tetragonal Pd₉AgSn₂ (P4/mmm), neutral C interstitial (Cᵢ), 24-atom cell, from the pure elements by HSE (remark: doubtful: it includes the strain energy of another functional's geometry) -> formation energy E_f 1.20 eV
cubic ZrCu₄Zn (F4̄3m), neutral vacancy on the Zn sublattice (VZn), 24-atom cell, from the pure elements by LDA (remark: doubtful: it includes the strain energy of another functional's geometry) -> formation energy E_f 2.10 eV
cubic Mn₂IrAl (F4̄3m), neutral Mn-on-Ir antisite (MnIr), 32-atom cell, from the pure elements by GGA-PBEsol (remark: doubtful) -> formation energy E_f 1.03 eV
hexagonal LiNbTe₂ (P6₃/mmc), neutral Nb-on-Te antisite (NbTe), 32-atom cell, from the pure elements by AM05 (remark: doubtful: it includes the strain energy of another functional's geometry) -> formation energy E_f 4.89 eV